DFT results

Crystal & Symmetry & Functional & Total magnetic moment per atom [μB per atom] \\
\hline
RbK3Pd2As2 & Pm & r2SCAN+rVV10 & 0.13 \\